First-principles data

slab model of the tetragonal HfO2 (100) surface (P42/nmc, free-standing, 6 cation layers), Miller indices referred to a 3.6 × 3.6 × 5.2 Å cell, clean surface by r2SCAN+rVV10 (remark: not checked against measurements; the film left that phase as it relaxed, and what it became depends on the search) -> excess stress per surface in the direction of the 5.16 Å cell edge (positive values tensile) -5.99 N/m, half the slab's total excess 2D stress perpendicular to the 5.16 Å lattice vector (tensile positive) 9.43 N/m, excess shear stress abs(σ_12) per slab surface (axis 1 along the 5.16 Å lattice vector) 0.03 N/m